Calculated properties

rigid-ion Morse (force field) predicts that Ba2SrCaTi4O12 [Imm2, no. 44] (remark: doubtful: the cell and its end members may not have kept one structure) has an energy of mixing from BaSrTi2O6 and BaCaTi2O6 in the Cm structure of 1.692 meV/atom.